formula & symmetry & case & expt. & functional & remark & result \\
\hline
ordered W$_{0.5}$Mo$_{0.5}$S$_{2}$ & No. 12 & external pressure of 3 GPa & - & GFN1-xTB (tight binding) & doubtful & electron effective mass 0.94 m0 \\
BaPbHf2O6 & P4/mmm & - & - & PBE0@PBE & - & theoretical band-gap energy 5.73 eV \\
ordered WS$_{0.25}$Se$_{1.75}$ & No. 6 & - & - & HSE06@PBE & - & theoretical smallest valence-to-conduction band gap at the same k-point 1.487 eV \\
Zn$_{2}$CdAs$_{2}$ & No. 111 & at the lattice parameters of CdZn$_{2}$P$_{2}$ & - & DFT-PBEsol & doubtful & DOS near E$_{F}$ (about ±0.2 eV) 0.125 states/eV per atom \\
TiSnSr$_{2}$O$_{6}$ & No. 123 & - & - & PBE+rVV10L & - & enthalpy of formation -2.76 eV per atom \\
ordered InTe$_{0.5}$Se$_{0.5}$ & No. 156 & - & - & r2SCAN+D3(BJ) & - & volume per atom 32.6 Å³ per atom \\
AlCdBaSi$_{2}$ & No. 156 & - & - & DFT-PBE & - & volume per atom 26.1 Å³ per atom \\
ScAlO$_{3}$ (scandium aluminate) & No. 8 & - & - & DFT-PBE & - & electron effective mass 0.82 m0 \\
filled skutterudite Fe$_{4}$NaSb$_{12}$ & - & - & - & PET-OMat-S (machine-learned potential) & - & volume per atom 23.0 Å³ per atom \\
SnSi7Ge8 & Cm & - & - & HSE06@PBE & - & theoretical band-gap energy 0.94 eV \\
cubic PTO & - & Pmmm initial structure & PbTiO3 (P4mm): formation enthalpy = -1195 kJ/mol (298 K) & rVV10 & - & enthalpy of formation -2.54 eV per atom \\
Al$_{2}$Rh & No. 123 & - & - & DFT-PBEsol & - & DOS near E$_{F}$ (about ±0.2 eV) 0.419 states/eV per atom; average electron speed at the Fermi level 7.278 10⁵ m/s \\